compound & space group & method & remark & density of electronic states g(E) within roughly 0.4 eV on either side of the Fermi level [states/eV per atom] & DOS spin polarization near E$_{F}$ [%] & Voigt–Reuss–Hill shear modulus [GPa] & aggregate Young's modulus Y (VRH) [GPa] & frequency of the highest optical mode at Γ in the computed cell [cm-1] & maximum spin magnetic moment on a single atom [μ_B] \\
\hline
Mg$_{4}$Mn$_{4}$Si$_{3}$Ge & I4mm & PBEsol & not the ground state & 0.547 & -9.41 & 54.71 & 138.6 & 377.2 & 1.802 \\